Calculated properties

Formula & Symmetry & System & Theory & Remark & Result \\
\hline
Al0.67Sc0.33N in the zinc blende structure with As on 2.08% of anion sites & - & stress-free, Al32Sc16N47As SQS supercell, one configuration & PBEsol & not checked against measurements & a-axis length 4.557 angstrom \\
F-43m AlSb containing 5.4×10²⁰ cm⁻³ of C_Sb defects (3.12% of Sb sites) & - & periodically arranged neutral impurities, cell dimensions from r2SCAN+rVV10 for the undoped crystal, no spin-orbit interaction & r2SCAN & the same calculation in HSE06 missed its lab check & theoretical change in the gap between the host-like VBM and CBM on doping -0.054 eV \\
α-cristobalite SiO2(101) with 4.9 single silanols per nm² & - & band of the Si-O stretch of OH bonded to Hf and Si (one mode per cell) at the reacting site after the step O-HfI3* + H2O → O-HfI2(OH)* + HI (earlier: HfI4 binds at O-H and loses I as HI), 1.6 nm² cell & PBEsol & such values missed their lab check in r2SCAN+rVV10; the product may have lower forms; less sure, as it couples to atoms that were held & vibrational frequency in the harmonic approximation 799 cm-1 \\
surface reaction hfac(ads) + CH3OH(ads) → Hhfac(ads) + CH3O(ads) on Ir(100) & - & Hhfac: hexafluoroacetylacetone (enol), hfac: hexafluoroacetylacetonate & r2SCAN+rVV10//rev-vdW-DF2 & not checked against measurements & ΔE_rxn (species adsorbed separately) -0.40 eV \\
Fe_3 adsorbed on pristine β-Si3N4(0001) & - & lowest-energy structure lying parallel to the surface & r2SCAN+rVV10 & the surface is metastable, as it has a lower form & closest Fe···Fe contact within the cluster 2.39 angstrom; shortest distance to a surface N atom 1.87 angstrom; cluster net charge from Bader analysis 1.64 e; Σm_Hirshfeld over the cluster atoms (spin only) 10.8 Bohr magnetons; adhesion energy relative to the free cluster frozen in its supported geometry (positive = bound) 10.08 eV \\
amorphous phase of GeO2 & - & one H2O molecule, at one cell's bottleneck, in a ring of 9 Ge and 9 O atoms, centred 2.26 Å from the nearest atom of the undisturbed glass, closest contact H to O 1.86 Å, at the transition state & r2SCAN+rVV10 & a learned potential made the glass; a lower path may be missing & highest harmonic normal-mode frequency of the gas species with the glass network fixed 3760 cm-1; 2nd largest harmonic wavenumber of the guest species with the host immobilized 3630 cm-1; harmonic vibrational frequency of the guest's 3rd highest mode with the glass atoms frozen 1570 cm-1; harmonic vibrational frequency of the guest's 4th highest mode with the glass atoms frozen 750 cm-1; harmonic vibrational frequency of the guest's 5th highest mode with the glass atoms frozen 680 cm-1; harmonic vibrational frequency of the guest's 6th highest mode with the glass atoms frozen 300 cm-1 \\
monoclinic ZrO2 & P21/c & Ta on Zr's site next to a vacancy of O, charge 0, spin 1/2, on the O site with 4 Zr at a mean 2.21 Å, about C1 symmetry, nucleus: O with 3 Zr at 2.16 to 2.27 Å and 1 Ta at 2.22 Å, 2.22 Å from the atom with the most spin & DD-PBE0 on HSE06 geometries & - & Fermi contact hyperfine coupling a_iso of ¹⁷O 0.60 MHz; ¹⁷O dipolar hyperfine coupling T (A∥ = a_iso + 2T) -2.79 MHz; ¹⁷O C_Q -1.47 MHz; integrated spin magnetization in the atom's Voronoi volume 0.038 electrons \\
gaseous Fe(CO)3(PF3) & - & name: tricarbonyl(trifluorophosphine)iron & G0W0@ωB97X-D3(BJ)//ωB97X-D3(BJ) & not checked against measurements; a ground state's spin is unsure & binding energy of the occupied level numbered 1 from the HOMO, degenerate sets counted once 8.1 eV; binding energy of the occupied level numbered 2 from the HOMO, degenerate sets counted once 8.3 eV; binding energy of the occupied level numbered 3 from the HOMO, degenerate sets counted once 8.4 eV; binding energy of the occupied level numbered 4 from the HOMO, degenerate sets counted once 9.2 eV; binding energy of the occupied level numbered 5 from the HOMO, degenerate sets counted once 9.4 eV; binding energy of the occupied level numbered 6 from the HOMO, degenerate sets counted once 12.7 eV \\
reactant complex (RC) of the protolysis Zr(NH2)2Cl2(g) + NH3(g) → Zr(NH2)3Cl(g) + HCl(g) & - & spin-zero state & ωB97X-D3(BJ) & - & scissile Zr–Cl bond distance 2.40 angstrom; Zr-Cl MBO (bond broken on reaction) 0.94; scissile H–N bond distance 1.02 angstrom; H-N MBO (bond broken on reaction) 0.97; Zr–N separation for the bond created by the reaction 2.47 angstrom; Mayer bond order for the zirconium–nitrogen bond established in the course of the reaction 0.29 \\
amorphous indium gallium zinc oxide with an atomic ratio of In:Ga:Zn = 2:1:1 & - & In atom (bonded to 6 O at 2.08 to 2.28 Å), quenched structure 8, no defects & r2SCAN with semicore states & such values missed their lab check, which had only other elements; a learned potential made the glass & ¹¹⁵In nuclear quadrupole coupling constant (C_Q) 107 MHz \\
corundum (alumina) & - & complex of a Cl atom occupying an O lattice site and a Zr atom occupying an Al lattice site, charge +1, spin 1/2, about C1 symmetry, nucleus: Al with 6 O at 1.84 to 2.00 Å, 3.46 Å from the atom with the most spin & PBEsol on HSE06 geometries & the isotropic part lacks core polarization & a_iso(²⁷Al) 26.6 MHz; ²⁷Al anisotropic hyperfine constant b (A∥ = a + 2b) 1.51 MHz \\
gas-phase protolytic ligand exchange between InCl3 and CH3CH(CH3)OH forming In(CH3CH(CH3)O)Cl2 and HCl & - & - & ωB97M-V//ωB97X-D3(BJ) & - & 298 K reaction enthalpy 73.1 kJ mol⁻¹; Gibbs free energy of the products relative to the reactants at 100 °C and 1 bar 83.3 kJ mol⁻¹; Gibbs free energy of the products relative to the reactants at 200 °C and 1 bar 86.7 kJ mol⁻¹; Gibbs free energy of the products relative to the reactants at 300 °C and 1 bar 90.1 kJ mol⁻¹; Gibbs free energy of the products relative to the reactants at 400 °C and 1 bar 93.4 kJ mol⁻¹ \\